First-principles data

Compound  Symmetry  Case  lab value  Functional  Remark  Surface formation energy [J/m^2]
GePd3  Pnma  (021) surface plane  -  r2SCAN meta-GGA  -  1.47
Ba16HfO40OsW6  P1  (110) surface plane  -  r2SCAN meta-GGA  may be polar  0.59
BiLiMoO6Sr  R3  (10-17) surface plane  -  r2SCAN meta-GGA  may be polar  0.65
SrBi2O4  C2/c  (11-1) surface  -  r2SCAN+U  -  0.38
GaNiSn  R-3m  (01-12) surface plane, no spin  -  GGA-PBEsol  -  0.94
Na2Ca6Mn8Si15H3O42(BO3)  P1  (011) surface  -  r2SCAN+U  perhaps lowered by a distortion  1.06
F5KMg12O10  P4/mmm  (001) surface plane  -  r2SCAN meta-GGA  -  0.68
AsO5V  P4_2/mbc  (201) surface plane  -  r2SCAN+rVV10  -  0.68
In2Lu4Se7  P2_1/m  (001) surface plane  -  r2SCAN+rVV10  -  0.13
Al3ErGe3  R-3  (11-23) surface plane  -  r2SCAN meta-GGA  -  0.73
ScTi2B6  R-3m  (10-12) surface  -  r2SCAN meta-GGA  -  3.29
LaNb3O9  Pna21  (110) surface  -  r2SCAN meta-GGA  -  1.01
AgInS4Se2Sn2  I4_1/amd  (001) surface plane  -  r2SCAN meta-GGA  -  0.25
LiN3Zr2  C2/c  (10-1) surface plane  -  r2SCAN meta-GGA  -  1.19
Co5Ni2Pt5  P4/mmm  (111) surface plane  -  r2SCAN meta-GGA  -  2.18
Cu3GaMg2  R-3m  (10-11) surface plane  -  r2SCAN meta-GGA  -  1.41
Al6Ga2Li2Na2Ru7  P4/nmm  (001) surface plane  -  r2SCAN+rVV10  -  0.28
LiSbTe2  R-3m  (0001) surface plane  -  r2SCAN meta-GGA  -  0.22
Cu6InGe  P4/mmm  (112) surface  -  r2SCAN meta-GGA  -  1.00
As6HgSi3Zn2  I2_12_12_1  (201) surface plane  -  r2SCAN meta-GGA  -  0.71
B3Ba2Ca2N6Na  C2/m  (11-2) surface plane  -  r2SCAN meta-GGA  -  0.98
BBe8Cl3F16  P2  (100) surface plane  -  r2SCAN meta-GGA  -  0.01
pyrochlore Dy2O7Ti2  -  (110) surface plane  -  r2SCAN meta-GGA  -  1.32
Mg5O8Ti3  P-6m2  (10-10) surface plane  -  r2SCAN meta-GGA  may be polar  1.52
Ba8Sn3Sb4O24  Cmmm  (110) surface  -  r2SCAN meta-GGA  -  1.15
GeMg23N16  P1  (100) surface plane  -  r2SCAN meta-GGA  -  1.30
clathrate-I Ge  -  (100) surface plane  Ge (Fd-3m): surface energy 1.06 J/m² ({111} implied)  r2SCAN meta-GGA  -  0.93
Co2F6Sr  Cm  (20-1) surface plane  -  r2SCAN meta-GGA  may be polar  0.56
CaO2  Pa-3  (511) surface plane  -  r2SCAN+rVV10  may be polar  1.06
Ni6RuZn  I41/amd  (101) surface  -  r2SCAN meta-GGA  -  2.22
Sn2(AsO4)(PO4)(OH)2·2H2O  P-1  (001) surface plane  -  r2SCAN meta-GGA  -  0.37
ordered NbPtIn0.75Ga0.25  Pmm2  (021) surface plane  -  r2SCAN+rVV10  -  1.70